DFT results

- V_As–O complex near the interface of Al2O3 with As-terminated In0.5Ga0.5As(001), 1.1 Å beneath the top (001) surface of In0.5Ga0.5As, As-terminated, in contact with Al2O3, interface 1: HISS (remark: one site in one model; shallow levels aren't counted; includes a wider rearrangement of the stack) stable charge state q at EF = EV (In0.5Ga0.5As) 1 e, charge state with the lowest formation energy for EF at the CBM of In0.5Ga0.5As -1 e
- single indium vacancy near the interface of fully strained In0.5Ga0.5As on (001)-oriented InP, 0.8 Å deep in InP from interface 1, site coordinated by 2 As and 2 P: TASK (remark: one site in one model; shallow levels aren't counted; the defect moves or rebonds away from this site) stable charge state q at EF = EV (In0.5Ga0.5As) 1 e, charge state with the lowest formation energy for EF at the CBM of In0.5Ga0.5As -3 e